HfNi2Si2 [I4/mmm], neutral Hf vacancy, 25-atom cell by DFT-r2SCAN => density of states within about 0.4 eV of the Fermi level 0.565 states/eV per atom